Computed values

Compound  Symmetry  Case  Functional  Remark  Result
AlBr on the Al-terminated (110) surface of Al<sub>3</sub>Ta  -  -  detailed balance with unit sticking on RPBE//rev-vdW-DF2  the same calculation in rev-vdW-DF2 missed its lab check on binding energies; the surface itself rearranges; some starts fell apart, so it may be short-lived  log10(k<sub>des</sub>/s⁻¹) at 200 °C 4.7; log10(k<sub>des</sub>/s⁻¹) at 300 °C 6.7; log10(k<sub>des</sub>/s⁻¹) at 400 °C 8.0
the reaction SiHF2* → SiHF* + F* on Si-terminated Mo3Si(110)  -  -  optB88-vdW//rev-vdW-DF2  the same calculation in rev-vdW-DF2 missed its lab check  barrier height from the adsorbed reactant to the transition state 0.51 eV
a regular C-C bond with added H near the interface of SiO2 on the polar faces of 4H-SiC (model 4)  -  1.1 Å into the 4H-SiC from interface 1, the Si face, (0001), of 4H-SiC against SiO2  DFT (r2SCAN)  one site in one model; the passivant doesn't stay bonded at the defect; the defect moves or rebonds away from this site; not checked against measurements  energy gain on capture of a free H atom (positive if bound) without change of the charge state 0 1.61 eV; energy gain on capture of a neutral H atom from vacuum (Fermi level at the centre of the 4H-SiC gap, positive if exothermic) 1.61 eV
a-SiO<sub>2</sub> functionalized with OH at 4.1 groups/nm²  -  surface O atom (bonded to Si, and to Ga of the adsorbate; 0.4 Å below the adsorbate-free surface's top heavy atom) beside the adsorbed product of the step O-H* + (O)2GaEt* → (O)3Ga* + C2H6 (earlier: GaEt3 binds at O-H and loses Et as C2H6, then the grafted group loses Et as C2H6 to another O-H), adsorbed at an areal density of 0.69/nm²  HSE06 ΔSCF on r2SCAN+rVV10 geometries  its lab check passed, but had no case like this; one small patch, and a learned potential made the glass; the surface is metastable, as it has a lower form; the product may have lower forms  O 1s BE (vs. E<sub>vac</sub> of the adsorbate-free surface, one-point calibration to experiment) 537.26 eV; oxygen 1s core-electron binding energy shift (ΔCEBE) from the same level in the substrate -0.91 eV
Si<sub>3</sub>N<sub>4</sub>(0001) (β phase, NH<sub>2</sub>: 6.0 nm⁻², NH: 6.0 nm⁻²)  -  F atom (bonded to N of the surface) of reacted F2 (split into FH2N (with NH2 from the slab, with no bond to the surface) and F (on Si)), adsorbed at an areal density of 0.67/nm²  r2SCAN ΔSCF on r2SCAN+rVV10 geometries  not checked against measurements; other products may be lower  F 1s BE shift due to initial-state effects (reference: F attached to one F in an isolated F<sub>2</sub> molecule) -3.78 eV
tetragonal HfSiO<sub>4</sub> (hafnium silicate)  I4<sub>1</sub>/amd  point defect F<sub>O</sub>, charge 0, spin 1/2, about Cs symmetry, nucleus: O with 1 Si at 1.65 Å and 2 Hf at 2.15 to 2.18 Å, 2.65 Å from the atom with the most spin  PBEsol on HSE06 geometries  this charge is never the stable one; the sign means little, as η is near 1  ¹⁷O quadrupole coupling constant -2.45 MHz
gaseous SnMe(SiH3)  -  name: methyl(silyl)tin  ωB97M-V without VV10//ωB97X-D3(BJ)  -  molecular dipole moment 1.08 D
monoclinic HfO2  P21/c  Mg on Hf's site, net spin 2 μB at charge +2 and 1 μB at charge +1  HISS  the same atoms are lower as another defect; the host itself traps this carrier about as well; this method missed its lab check  ε(+2/+1) − E<sub>v</sub> 0.65 eV; E<sub>c</sub> − ε(+2/+1) 5.93 eV
gaseous MoO(NMe2)2⁺  -  doublet, cation of: bis(dimethylamido)oxomolybdenum  ωB97X-D3(BJ)  -  Hirshfeld partial charge on molybdenum 0.89 e; Hirshfeld partial charge on oxygen -0.28 e; net Hirshfeld charge of each dimethylamido group 0.20 e; Hirshfeld spin population on the Mo atom 1.03; Hirshfeld spin population on the O atom 0.00; Hirshfeld spin population per dimethylamido ligand -0.01
polar orthorhombic ZrO<sub>2</sub> (space group 29) with cation-site La at 6.25% and compensating O vacancies on 1.56% of the O sublattice  -  (001) film, biaxial strain ε = +3%, one quasi-random cation arrangement in a Zr<sub>30</sub>La<sub>2</sub>O<sub>63</sub> cell  DFT (PBEsol)  not checked against measurements  unit-cell parameter a 5.443 Å; cell parameter b 5.228 Å; c-axis length 5.031 Å
free pair of neutral nitrogen and lanthanum atoms  -  lowest-energy state found, zero impact parameter, as a function of c.m. collision energy  scalar-relativistic ωB97M-V  not checked against measurements  minimum interatomic separation R<sub>min</sub> in a collision at 1 eV 1.361 Å; minimum interatomic separation R<sub>min</sub> in a collision at 3 eV 1.327 Å; minimum interatomic separation R<sub>min</sub> in a collision at 10 eV 1.240 Å; minimum interatomic separation R<sub>min</sub> in a collision at 30 eV 1.104 Å; minimum interatomic separation R<sub>min</sub> in a collision at 100 eV 0.901 Å; minimum interatomic separation R<sub>min</sub> in a collision at 300 eV 0.676 Å
a-InGaZnO<sub>4</sub> (cooling rate 270 K/ps)  -  O atom (bonded to 1 In, 1 Ga and 1 Zn; to 2 In, 1 Ga and 1 Zn without the defect; 3.58 Å from the defect) at an O vacancy holding two H (charge +2; as one H on metal and a hydroxyl; the missing O was bonded to 2 Ga and 1 Zn; nearest metals Ga at 1.8 Å, Zn at 1.9 Å, Ga at 2.4 Å, In at 2.8 Å and Zn at 3.6 Å)  LAK on r2SCAN geometries  such values missed their lab check; a learned potential made the glass; includes a lasting rearrangement of the glass  C_Q(¹⁷O) 4.04 MHz
rhombohedral BaPb<sub>3</sub>  R-3m  r2SCAN-relaxed structure  PBEsol + Boltzmann transport with a constant mean free path  not checked against measurements  transverse orbital magnetoresistance Δρ/ρ at Bλ = 100 T nm (averaged over three axes) 7.5 %; transverse orbital magnetoresistance Δρ/ρ at Bλ = 1000 T nm (averaged over three axes) 140 %; three-axis-averaged longitudinal orbital magnetoresistance at Bλ = 100 T·nm 3.8 %; three-axis-averaged longitudinal orbital magnetoresistance at Bλ = 1000 T·nm 48 %
β-ZrF<sub>4</sub> (100) facet  -  reaction Zr(Me2amd)2* + 2 F* → Zr vacancy + ZrF2(Me2amd)2(g) (Me2amd = N,N'-dimethylacetamidinate) at a top Zr atom (originally bonded to 6 F), simulation cell with a 1.54 nm² cross-section parallel to the surface  ωB97M-V//r2SCAN+rVV10  not checked against measurements; a state may be metastable  energy change on desorption of the etch product 4.36 eV
H<sub>3</sub>O⁺-mediated Si–O bond hydrolysis in Si(OSiH<sub>3</sub>)<sub>2</sub>(OH)–OSiH<sub>3</sub> (SiO<sub>2</sub> cluster model) in aqueous solution  -  with 3 extra explicit water molecules and 1 M etchant, via an associative route  PBE0-D3(BJ)/SMD//B3LYP-D4  this method missed its lab check; in ωB97M-V/SMD it lies below a neighboring minimum, so is no barrier from that side; probably too high, as the hydronium must stay beside the bond  ΔG‡(TS2, H transfer) measured from the separated reactants at 25 °C 84.4 kJ/mol
free pair of neutral chlorine and thallium atoms  -  lowest-energy state found, zero impact parameter, as a function of c.m. collision energy  scalar-relativistic r2SCAN  not checked against measurements; lacks spin-orbit coupling, which matters here  minimum interatomic separation R<sub>min</sub> in a collision at 1 eV 1.827 Å; minimum interatomic separation R<sub>min</sub> in a collision at 3 eV 1.758 Å; minimum interatomic separation R<sub>min</sub> in a collision at 10 eV 1.605 Å; minimum interatomic separation R<sub>min</sub> in a collision at 30 eV 1.389 Å; minimum interatomic separation R<sub>min</sub> in a collision at 100 eV 1.106 Å